Computed values

ordered SnGe₀.₅Si₁.₅N₄ in Cc by r2SCAN => volume per atom 13 Å3/atom
La₃SeS₂ in P-3m1, neutral vacancy on the lanthanum sublattice (next to 6 S), calculated in a cell of 24 atoms by r2SCAN => average displacement of first-nearest-neighbor atoms away from the defect site 0.051 Å, largest host-atom relaxation distance 0.075 Å
AgScTe₂O₈(010) surface in Cmmm, slab thickness = 3.6 Å by mBEEF (remark: doubtful: it includes the strain energy of another functional's geometry) => γ_surf 0.4 J/m^2
CuAsO₄ in I4₁md by SevenNet-l3i5+D3(BJ) (machine-learned potential) => lowest zone-center optical phonon frequency (negative if imaginary) 111.6 cm^-1
ordered Cs₀.₅Rb₀.₂₅K₀.₂₅CdSb in C2/m by LDA (remark: doubtful: it includes the strain energy of another functional's geometry) => enthalpy of formation -0.4 eV atom⁻¹
Ga₅InN₅Sb in P3m1, neutral vacancy on the nitrogen sublattice (site 1 of 5), calculated in a cell of 36 atoms by r2SCAN => N(E) within ~0.4 eV of EF 0.088 states/eV per atom
cubic aluminum arsenide(110) surface, slab thickness = 4.0 Å by TPSS => γ_surf 0.6 J/m^2
MnCa₂Br₆ in P-31m, neutral vacancy on the bromine sublattice, calculated in a cell of 27 atoms by rVV10 => net spin magnetisation per cell 14 μB, largest local spin magnetic moment μ_spin 4.502 μB